Simulation summary

| Formula | Symmetry | Method | Result |
|---|---|---|---|
| Ba4TiAs4 | P42/nmc | r2SCAN+rVV10 shifted to the HSE06 gap | RI (long-wavelength limit) 2.95; optical dielectric constant 8.69; index of refraction at 589 nm 3.80; long-wavelength birefringence 0.101; 589 nm birefringence 0.485; threshold energy for direct absorption of 1 per micrometer 1.35 eV |
| LaMgSi | I4/mmm, tetragonal | r²SCAN | modulus of rigidity (G) 42.2 GPa; Young's modulus 102 GPa; Poisson's ratio σ 0.21; crystallographic density Dx 4.25 g/cm³; bulk modulus −V(∂P/∂V) 58.1 GPa; universal anisotropic index 0.35 |
| La6Ge2PN | P2_1/c, monoclinic | r2SCAN+rVV10 | N_5d(EF) of La in states/(eV·La atom) 0.57; N_4f(EF) of La in states/(eV·La atom) 0.061; N_4s(EF) of Ge in states/(eV·Ge atom) 0.012; N_4p(EF) of Ge in states/(eV·Ge atom) 0.17; N_3p(EF) of P in states/(eV·P atom) 0.079; N_2p(EF) of N in states/(eV·N atom) 0.053 |
| K3Er3ZrS8 | R-3m, rhombohedral | r2SCAN+rVV10 | formation energy -2.1 eV per atom |
| Y5NiCu4 | P4/mmm, tetragonal | r²SCAN | plasma energy ħω_p 4.72 eV; r.m.s. Fermi speed 5.30 ×10⁵ m/s; ρ·λ 12.1 ×10⁻¹⁶ Ω m²; minimum unscreened plasma frequency 3.84 eV; largest principal value of ωp 5.11 eV; ρ0λ along the best axis 10.4 ×10⁻¹⁶ Ω m² |
| Sc3RhAl3Sn2 | P-62m, hexagonal | r²SCAN | L* (CIELAB colour) 74; a* value 0.00; b* -1; chroma (C*ab) 1 |
| CsAuI2Cl2 | P2_1/c, monoclinic | r2SCAN+rVV10 | average net Bader charge per Cs atom 0.85 e; average net Bader charge per Au atom 0.47 e; average net Bader charge per I atom -0.20 e; average net Bader charge per Cl atom -0.46 e |
| Na5CrBr8 | Cmmm, orthorhombic | r2SCAN+U+rVV10 shifted to the HSE06 gap | RI (long-wavelength limit) 1.77; optical dielectric constant 3.13; index of refraction at 589 nm 1.82; long-wavelength birefringence 0.010; 589 nm birefringence 0.013; reciprocal dispersive power 17 |
| Y7Cu3Te12 | P1, triclinic | r2SCAN+SOC | r2SCAN-calculated gap including spin-orbit effects 0.44 eV |
| LaZnIn | P63/mmc | r²SCAN | N_5d(EF) of La in states/(eV·La atom) 0.67; N_4f(EF) of La in states/(eV·La atom) 0.046; N_3d(EF) of Zn in states/(eV·Zn atom) 0.008; N_5s(EF) of In in states/(eV·In atom) 0.006; N_5p(EF) of In in states/(eV·In atom) 0.26 |
| Ti2VAuN | P4/mmm | r2SCAN+SOC | V orbital moment for magnetization along the c axis 0.006 μ_B; orbital contribution to the V magnetic moment with spins oriented along the a axis -0.018 μ_B |
| ScPt2Au | I-4m2 | r²SCAN | average Bader volume per Sc atom 9.5 Å³; average Bader volume per Pt atom 19.1 Å³; average Bader volume per Au atom 18.4 Å³ |